First-principles data

DFT (LDA) gives AgZnIn intermetallic (space group No. 156) a D(E) averaged from about 0.4 eV below to about 0.4 eV above E$_{F}$ of 0.317 states/eV per atom.
DFT (r2SCAN) predicts that the (11-20) surface plane of Y$_{2}$NiAs$_{2}$ (yttrium nickel arsenide) (space group No. 194) (thickness t = 8.1 Å) has an ionization potential (IP) of 3.8 eV.
DFT (r2SCAN) predicts that Ga substituting for Al (GaAl) in NiAs-type AlAs (1 in every 24 substituted) has a unit cell dimension a of 3.762 Å, a lattice constant c of 5.912 Å, an average distance from the impurity site to the 6 nearest atoms of 2.654 Å and a per-atom volume change ΔV/V$_{0}$ of 0.272 %.
hybrid DFT (HSE06) gives Nb$_{2}$Mo$_{2}$C$_{3}$ (niobium molybdenum carbide) (space group No. 12) (remark: doubtful: the cell isn't fully relaxed) a D(E) averaged from about 0.4 eV below to about 0.4 eV above E$_{F}$ of 0.326 states/eV per atom.
DFT (r2SCAN) gives BaCoTaO$_{5}$ (barium cobalt tantalum oxide) (space group No. 15) a net magnetic moment μ of 0.5 Bohr magnetons per atom.
DFT (LDA) predicts that Ca$_{2}$MnBiO$_{6}$ (calcium manganese bismuth oxide) (space group No. 12) (remark: not the ground state) has a D(E) averaged from about 0.2 eV below to about 0.2 eV above E$_{F}$ of 0.281 states/eV per atom, a spin polarization around the Fermi energy of 25.67 % and a max. atomic spin moment m$_{s}$ of 2.893 Bohr magnetons.
HISS predicts that the (11-20) surface of MgCo4Ga3 (space group R-3m) (6.1 Å film) has a D(E) averaged from about 0.2 eV below to about 0.2 eV above E$_{F}$ of 0.230 states/eV per atom, a spin polarization around the Fermi energy of 34.82 % and a max. atomic spin moment m$_{s}$ of 1.803 Bohr magnetons.
hybrid DFT (HSE06) gives the (10-10) surface plane of Ca$_{5}$ZnPb$_{3}$ intermetallic (space group No. 193) (thickness t = 8.1 Å) a D(E) averaged from about 0.2 eV below to about 0.2 eV above E$_{F}$ of 0.707 states/eV per atom.